CoMn in Amm2, #38 by DFT-PBEsol → electronic density of states near the Fermi level (within about 0.4 eV) 1.291 states/eV per atom, maximum site-projected spin moment 0.748 μ_B
HfFe6Ga6 in Immm by DFT-PBE → electronic density of states near the Fermi level (within about 0.4 eV) 0.576 states/eV per atom, spin polarization around the Fermi energy -28.50 %, maximum site-projected spin moment 1.781 μ_B
W8Ti2ZrHf in P3m1, #156, +2.4% biaxial strain parallel to (0001) by DFT-PBEsol → electronic density of states near the Fermi level (within about 0.4 eV) 0.594 states/eV per atom
Bi3Pt2P in P21, #4 by DFT-PBE → electronic density of states near the Fermi level (within about 0.4 eV) 0.349 states/eV per atom
Ni7IrGe2Si6 in Pm, #6, under biaxial strain of +3% in the (001) plane, other dimensions fixed by DFT-PBE → electronic density of states near the Fermi level (within about 0.4 eV) 0.321 states/eV per atom, strain energy Es 25.77 meV atom⁻¹, average in-plane stress (tensile positive) 9.848 GPa
Ag3Li2F6 in C2/m, #12, with the lattice vectors of Li2Cu3F6 by DFT-PBE (remark: doubtful: the average over energy may be far from the value at the Fermi level itself, and can even change the other way) → electronic density of states near the Fermi level (within about 0.4 eV) 0.461 states/eV per atom
Al4W9Ti3 in C2, #5, -0.8% biaxial strain parallel to (001) by DFT-PBE → electronic density of states near the Fermi level (within about 0.4 eV) 0.720 states/eV per atom, strain energy Es 3.179 meV atom⁻¹, average in-plane stress (tensile positive) -3.856 GPa
Sb2AlP3 in Cm, #8 by DFT (LDA) → electronic density of states near the Fermi level (within about 0.4 eV) 0.309 states/eV per atom
Al8AgCuNi2Pt4 in Imm2, #44, +2% biaxial strain parallel to (001) by DFT-PBE → electronic density of states near the Fermi level (within about 0.4 eV) 0.294 states/eV per atom, average in-plane stress (tensile positive) 2.451 GPa
NiCo4Si10 in C2/m, #12, +1.6% strain applied along the [001] axis by DFT-r2SCAN → electronic density of states near the Fermi level (within about 0.4 eV) 0.263 states/eV per atom, strain energy Es 1.592 meV atom⁻¹, σ_uniaxial (tensile > 0) 2.514 GPa
Co4V2TiZrSi4 in Pm, #6, under biaxial strain of +2% in the (001) plane, other dimensions fixed by DFT-r2SCAN → electronic density of states near the Fermi level (within about 0.4 eV) 0.736 states/eV per atom, strain energy Es 14.19 meV atom⁻¹, average in-plane stress (tensile positive) 8.433 GPa
Co6MgGe6 in P6/mmm, #191 by DFT-PBEsol → electronic density of states near the Fermi level (within about 0.4 eV) 0.586 states/eV per atom
GaPtCa in Pnma, #62, -2% strain applied along the [100] axis by DFT-PBEsol → electronic density of states near the Fermi level (within about 0.4 eV) 0.515 states/eV per atom, strain energy Es 2.044 meV atom⁻¹, σ_uniaxial (tensile > 0) -1.694 GPa
TiS2 in Pa-3 by DFT-r2SCAN → electronic density of states near the Fermi level (within about 0.4 eV) 0.392 states/eV per atom
rhombohedral Sb in R-3m by DFT (LDA) (remark: doubtful) → electronic density of states near the Fermi level (within about 0.4 eV) 0.161 states/eV per atom
In2SbBi in P4mm, #99, +0.75% biaxial strain parallel to (001) by DFT-r2SCAN (remark: doubtful) → electronic density of states near the Fermi level (within about 0.4 eV) 0.268 states/eV per atom